rev-vdW-DF2//r2SCAN+rVV10 gives the etch reaction NiCl2(s) + NMe3(g) → NiCl2(NMe3)(g) of NiCl2 bulk (space group R-3m) (remark: only r2SCAN+rVV10 has a lab check's verdict) an overall reaction energy per atom removed of 0.85 eV.